Compound; System; Functional; Remark; As 3d BE shift vs. pristine crystal [eV]
gallium arsenide (GaAs); vacancy on the As sublattice neighboring substitutional Cu on the Ga site, charge +1, atom: As with 1 Cu at 2.30 Å and 3 Ga at 2.41 to 2.44 Å, 2.3 Å from the defect; HSE06 ΔSCF on r2SCAN geometries; "such values missed their lab check; one k-point can split like atoms by about 0.3 eV"; -0.32
CuAu-I ordered In0.5Ga0.5As; vacancy on the In sublattice neighboring substitutional S on the As site, In and Ga in alternate (001) planes (the real alloy is mostly random), charge -2, atom: As with 2 Ga at 2.45 Å and 1 In at 2.61 Å, 2.2 Å from the defect; PBEsol ΔSCF on r2SCAN geometries; "such values missed their lab check; one k-point can split like atoms by about 0.3 eV"; -0.84